DFT results

Rh2S (rhodium sulfide) (Fm-3m, No. 225) by isotropic Eliashberg theory in PBEsol → isotropic Eliashberg T_c 7.3 K
NH3F (R-3m, No. 166) by BSE on r²SCAN → linear dichroism in N K-edge XAS 16.446 Mb, BSE core-exciton binding energy of the first N K-edge peak 5.0 eV
intermetallic Li2HgAl (P4/mmm, No. 123) by DFT (r2SCAN) → hyperbolic window width ΔE 0.00 eV, CIELAB chroma 4, L* value 91, color coordinate a* -3, b* color value (+ yellow, − blue) -3, lowest plasma energy ħω_p over all polarisations 7.60 eV
NaLi2PH2 (Pmc2_1, No. 26) by r²SCAN+rVV10 → volume per atom 13 Å³ per atom
OsSbP (Pmn2_1, No. 31) by DFT (r2SCAN) → calculated E_g 0.5 eV
PtGaO2 (platinum gallium oxide) (R-3m, No. 166) by DFT (r2SCAN) → ρ_ph(300 K) along the best-conducting direction (r2SCAN) 3.99 μΩ cm, r2SCAN electrical resistivity anisotropy ratio (max/min) 120.59, ρ_ph(77 K) from Ziman's formula with r2SCAN 1.16 μΩ cm, phonon-limited (1/ρ)(dρ/dT) at room temperature from r2SCAN 0.354 % per K, τ_Drude(300 K) 40.0 fs, r2SCAN plasma frequency 4.53 eV
ScCl3 (scandium chloride) (R-3, No. 148) by DFT (r2SCAN) → static ε_r 6
TlC2O2 (P-1, No. 2) by r²SCAN+rVV10 → mass density 5.73 g/cc, atomisation energy per atom 5.36 eV/atom